Calculated properties

Formula; System; Theory; Remark; Surface stress along the cell's 5.01 Å edge (positive if tensile) [N/m]; Surface stress perpendicular to the cell's 5.01 Å edge (positive if tensile) [N/m]; Magnitude of the shear surface stress along the cell's 5.01 Å edge [N/m]
a free-standing (100) film of 5 cation layers cut from polar orthorhombic (Pca21) HfO2; polar axis c, bare; r²SCAN+rVV10; not checked against measurements; 1.23; 1.06; 0.02